- N2H4 adsorbed on Ir(211) precovered with 1.8 CH2CHCH2 per nm², 1.09 nm² cell: rev-vdW-DF2 sum of net atomic Bader charges over the adsorbate 0.25 e, work function change upon adsorption, ΔΦ -0.89 eV, top harmonic vibrational frequency of the adsorbed species 3400 cm⁻¹
- monoclinic HfO2, barium-on-hafnium substitution next to a niobium-on-hafnium substitution, charge -2, spin 1/2, about C1 symmetry, nucleus: Hf with 7 O at 2.05 to 2.25 Å, 3.49 Å from the atom with the most spin: DD-PBE0 on HSE06 geometries local spin population from Voronoi analysis 0.002 electrons
- amorphous In-Ga oxide (In:Ga = 3:1), O atom (neighbours In at 2.10 Å (which has 5 O), In at 2.15 Å (6 O), In at 2.17 Å (6 O)), defect-free, quenched sample 7, 1 eV broadening, energy scale calibrated to ZnO's measured peak: r²SCAN with half a core hole (remark: not checked against measurements; a learned potential made the glass) σ_peak (O K-edge absorption, 1st of 2 peaks) 1.24 Mb, O K-edge absorption cross section at the 2nd of 2 peaks 0.82 Mb
- Ge-I, bismuth on a lattice site next to sulfur on a lattice site, at the measured lattice, charge 0, spin 1/2, about Cs symmetry, nucleus: Ge with 4 Ge at 2.44 to 2.45 Å, 2.44 Å from the atom with the most spin, mean of 2 alike: PBEsol on HSE06 geometries (remark: this charge is never the stable one; sensitive to the k-mesh) local spin population from Voronoi analysis 0.055 electrons
- homogeneous gas-phase protolytic reaction between Pt(CH3)(NH2)(CO)2 and NH3 producing Pt(NH2)2(CO)2 and CH4: transition-state theory with Eckart tunneling on PBE0-D3(BJ)//ωB97X-D3(BJ) (remark: the same calculation in ωB97M-V missed its lab check on rates) log10 k at 100 °C (high-pressure limit, k in cm³ molecule⁻¹ s⁻¹) -40.7, log10 k at 200 °C (high-pressure limit, k in cm³ molecule⁻¹ s⁻¹) -35.1, log10 k at 300 °C (high-pressure limit, k in cm³ molecule⁻¹ s⁻¹) -31.3, log10 k at 400 °C (high-pressure limit, k in cm³ molecule⁻¹ s⁻¹) -28.6
- Ge(001)-(2×1):H surface, apart from the reacting sites, reaction BCl3(g) → BCl2* + Cl* (dissociative adsorption; BCl2 goes to the Ge atom and Cl to the Sn atom) at the two atoms of one dimer (bare Ge and bare Sn), 2.56 nm² surface cell: rev-vdW-DF2//r²SCAN+rVV10 (remark: not checked against measurements) reactant adsorption energy (negative if bound) -0.52 eV, energy change on going from the separated reactants to the product -1.08 eV
- scandium aluminum nitride (ScAl7N8) in Cm, silicon in an interstitial position, chemically ordered alloy: DFT-r2SCAN (remark: this charge state isn't settled) silicon Bader net charge at a total defect charge of 0 -0.06 e
- isolated Ag adatom on Au(111) under 1.5% biaxial compressive strain: RPBE (remark: not checked against measurements) hopping barrier along the easiest diffusion direction 0.064 eV
- the reaction Si2Cl6* → SiCl2SiCl3* + Cl* on Co/Si-terminated CoSi(100) precovered with 20.5 Co per nm², 1.17 nm² cell: rev-vdW-DF2 (remark: this method missed its lab check on clean surfaces' barriers; further bonds break past the saddle) apparent activation barrier, referenced to the gas-phase reactant -0.81 eV
- hydroxylated hexagonal La2O3(0001) at a coverage of 10.0 OH per nm², band of the Mo-O stretch of OH bonded to two La and Mo (one mode per cell) at the reacting site after the step O-H* + MoO2Cl2 → O-MoO2Cl* + HCl, cell area 1.2 nm²: DFT-PBEsol (remark: not checked against measurements; one of several forms of this termination; the product may have lower forms; rough, from few k-points) IR intensity per cell summed over both in-plane directions 92 km/mol
- the gas-phase oxidative addition CoCl2 + SiH2Cl2 → CoH(SiHCl2)Cl2: ωB97X-D3(BJ) first reactant's Hirshfeld charge on cobalt 0.44 e, length of the reacting Si–H bond in the second reactant 1.47 Å, Mayer bond order (MBO) of the reactive Si–H bond in the second reactant 0.94, Si Hirshfeld charge (reactant 2) 0.35 e
- amorphous InGaZnO4 quenched at 270 K/ps, In atom (bonded to 6 O; 2.79 Å from the defect) at an O vacancy (charge +2; the missing O was bonded to 1 In and 2 Ga; nearest metals Ga at 2.0 Å, In at 2.1 Å, In at 2.8 Å, Ga at 3.0 Å and Ga at 3.1 Å): HSE06 on r²SCAN geometries (remark: such values missed their lab check, which had only other elements; a learned potential made the glass) quadrupole coupling constant C_Q of ¹¹⁵In 55 MHz
- amorphous Ga2O3, O atom (neighbours Ga at 1.80 Å (which has 4 O), Ga at 1.83 Å (4 O), Ga at 1.92 Å (5 O)), defect-free, quenched sample 5, 1 eV broadening, energy scale calibrated to ZnO's measured peak: r²SCAN with a full core hole (remark: such values missed their lab check; a learned potential made the glass) photon energy at which the O K-edge absorption cross section first reaches 0.25 Mb 533.02 eV, centroid energy of the O K-edge absorption spectrum between 528 and 548 eV 539.21 eV, location of the 1st of 4 maxima in the O K-edge absorption cross-section 535.1 eV, position of the 2nd of 4 oxygen K-edge absorption peaks 537.0 eV, oxygen K-edge NEXAFS peak position (3rd peak out of 4) 539.8 eV, location of the 4th of 4 maxima in the O K-edge absorption cross-section 543.5 eV
- 4H-SiC, rhenium-on-silicon substitution, 4H polytype, charge 0, spin 1/2, on the hexagonal site of Si, about Cs symmetry, nucleus: Si with 4 C at 1.88 to 1.89 Å, 3.13 Å from the atom with the most spin: PBEsol on HSE06 geometries (remark: a mean over unlike nuclei or directions; the isotropic part lacks core polarization) Fermi-contact hyperfine coupling a for silicon-29 -54.2 MHz, anisotropic HF interaction constant b for ²⁹Si (defined by A∥ = a + 2b) -3.28 MHz
- β-MoSi2, phosphorus in an interstitial position: DD-RSH-CAM nearest-neighbour P–Si distance, charge state +1 2.04 Å
- unsupported (110) nanosheet comprising 12 cationic layers of t-Hf0.5Zr0.5O2 (P42/nmc), indices based on a 3.6 × 3.6 × 5.2 Å unit cell, layered Hf/Zr ordering, bare surfaces: r²SCAN+rVV10 (remark: not checked against measurements; it may have no barrier to the lower form; only metastable) average net cation charge from Bader analysis in cation layer 1 from the surface, mean of both surfaces 2.60 e, average net cation charge from Bader analysis in cation layer 2 from the surface, mean of both surfaces 2.66 e, average net cation charge from Bader analysis in cation layer 3 from the surface, mean of both surfaces 2.67 e, average net cation charge from Bader analysis in cation layer 4 from the surface, mean of both surfaces 2.67 e, average net cation charge from Bader analysis in cation layer 5 from the surface, mean of both surfaces 2.68 e, average net cation charge from Bader analysis in cation layer 6 from the surface, mean of both surfaces 2.67 e